compound; system; method; remark; distance from the moved O to the nearest Cu after relaxation [Å]
shorted metal-ferroelectric-metal structure of Pca2_1 Hf0.5Zr0.5O2(001) with Cu(111) as top and bottom electrodes; 8 cation planes thick, ordered alloy, fcc Cu strained to fit the film, abrupt single-domain model, polarization counted from cubic fluorite, polarized from bottom to top, with one O moved from the film's outermost layer into the electrode at the bottom interface, one per 79 Å², neutral cell; r²SCAN+rVV10; "not checked against measurements; the moved atom left the layer that it was put in"; 1.96